First-principles data

At the GGA-PBE level, InGaPSb (Pm) (remark: doubtful: it includes the strain energy of another functional's geometry) shows a ΔE_mix vs. R3m In2PSb and R3m Ga2PSb of 16.00 meV/atom.